Computed values

| Compound | Case | Functional | Remark | Ω_rel at q = 0 [Å³] | dE_f/dε for biaxial strain in the (001) plane, tension positive, q = 0 [meV/%] | ∂E_form/∂ε for [100] uniaxial loading with free lateral relaxation, tensile strain positive, charge 0 [meV/%] |
|---|---|---|---|---|---|---|
| theta-Al2O3 | defect pair of a substitutional N impurity at the O site and a substitutional Si impurity at the Al site (N(O)–Si(Al)), in its lowest form at each charge | DD-r2SCAN | not checked against measurements | -0.4 | -17 | -31 |